| Crystal | Symmetry | Case | Functional | Remark | Result |
|---|---|---|---|---|---|
| InGa2Al3N6 | Cm | point defect V_{Al}^{0} (site 3 of 3), 36 atoms per supercell | GGA-PBE | - | calculated largest gap near E_F 1.365 eV; calculated occupied-unoccupied gap 0.020 eV |
| Ga2AlBAs4(11-20) slab | P3m1 | 5.8 Å thick layer | PBE+D3(BJ) | doubtful: it includes the strain energy of another functional's geometry | surface energy per unit area 0.71 J m⁻² |
| SbVSe4 | P2/m | atomically thin sheet, 2-layer slab | PBE+D3(BJ) | - | work function φ 5.30 eV |
| Hf3P2 | Pnma | (010) surface, 7.1 Å film | GGA-PBEsol | - | surface energy per unit area 2.27 J m⁻² |
| FeOCl | Pmmn | atomically thin sheet, 2-layer slab | rev-vdW-DF2 | not the ground state | work function φ 6.59 eV |
| rhombohedral MoB2(11-20) slab | - | 7.5 Å thick layer | GGA-PBE | - | work function φ 4.79 eV |
| gray antimony (Sb) | - | (0001) slab, 18.4 Å thick layer | GGA-PBE | doubtful: it includes the strain energy of another functional's geometry | surface energy per unit area 0.12 J m⁻² |
| diamond cubic Si | Fd-3m | (001) surface, 5.4 Å film, hydrogen-capped | LDA | - | E_vac − E_CBM 3.61 eV |
| ScRu | R-3m | point defect Ru_{Sc}^{0}, Sc-rich chemical potentials, 32 atoms per supercell, biaxial ε_∥ = +2% in (111) | GGA-PBEsol | - | formation energy E_f 2.46 eV |
| Ta5Nb | P2/m | - | WC | - | total density of states (TDOS) at E_F 1.269 states/eV per atom |
| K3NaTe2O6 | P-3 | - | GGA-PBEsol | - | density 3.759 g cm⁻³; average nearest-neighbor distance ⟨d_NN⟩ 2.147 angstrom; a-axis lattice constant 6.110 angstrom; c-axis lattice parameter 6.717 angstrom; mean K–neighbor distance (6 nearest neighbors) 2.794 angstrom; mean Na–neighbor distance (6 nearest neighbors) 2.584 angstrom |
| HfZrSiN4 | I212121 | - | MACE-MPA-0 (machine-learned potential) | - | V/N 12.6 Å^3/atom |
| InHF2 | P4/mmm | point defect Ti_{In}, substitution level 1/8 | r²SCAN | doubtful: it includes the strain energy of another functional's geometry | ΔE_sub -2.40 eV |
| ScBiSb2Se2Te4 | - | atomically thin sheet | vdW-DF-cx | doubtful | E_vac − E_CBM 4.67 eV |
| MgSc2Ga2(100) slab | P4/mbm | 10.8 Å thick layer | r²SCAN+rVV10 | - | work function φ 3.63 eV |
| Mo3Se5Te | Cm | atomically thin sheet, 1 ML | HSE06@PBE | doubtful | E_vac − E_CBM 3.28 eV |